DFT results

With DFT-LDA, we obtain for monoclinic ZrHfTiPdSi₄ [Pm] (superlattice period 2 + 2) a calculated band gap of 0.00 eV. With DFT (PBE), we obtain for SnPbSTe [Pm] (1 + 1 superlattice) a formation energy from the elements of -0.36 eV per atom.